Simulation summary

Crystal, Symmetry, Functional, Remark, Energy of mixing from In2Ga3AlAs6 and In2Ga3AlSb6 in the Cm structure [meV/atom]
monoclinic In2Ga3AlSb5As, "Cm, No. 8", HSE06, doubtful: it includes the strain energy of another functional's geometry, 16.22